Compound & Case & Functional & Remark & Intensity-weighted average harmonic wavenumber [cm^-1] & Morse-corrected vibrational frequency [cm^-1] & Harmonic band position after H → D exchange [cm^-1] \\
\hline
amorphous SiO2 surface carrying 4.1 × 10¹⁴ OH/cm² & band of the antisymmetric C-H stretch of CH3 bonded to C (2 modes per cell) at the reacting site after the step O-H* + (O)2Hf(NEtMe)2* → (O)3Hf(NEtMe)* + HNEtMe (earlier: Hf(NEtMe)4 binds at O-H and loses NEtMe as HNEtMe, then the grafted group loses NEtMe as HNEtMe to another O-H), 1.5 nm² cell & r2SCAN+rVV10 & such values missed their lab check in r2SCAN+rVV10; one small patch, and a learned potential made the glass; the product may have lower forms & 3105 & 2977 & 2300 \\